DFT results

With ωB97M-V/SMD//B3LYP-D4, we obtain for the first intermediate in the aqueous cleavage of the Si-Si bond of SiF-Si across the dimer of a nine-atom cage cut from Si(100) and capped with H (a cluster model of silicon) by F⁻ (3 further explicit waters, etchant at 1 mol/L, associative path; at this point: adduct) a Wiberg bond order between the central Si and the leaving Si of 0.90, an IAO charge on the central Si atom of 0.83 e and an IAO charge on the leaving Si of -0.03 e. Calculations on isolated Fe atom on defective free-standing ML 1T-TiS2 (one V_S, upper S sublayer) (adsorbed from above) with r2SCAN+rVV10 (remark: this method missed its lab check) yield a height above the mid-plane of the sheet of 1.03 angstrom.